{"compound": "AuLi", "space_group": "P213", "system": "on the lattice of AuZn", "method": "r²SCAN+SOC", "near-Fermi-level density of states (DOS, window half-width ≈ 0.2 eV) [states/eV per atom]": 0.235}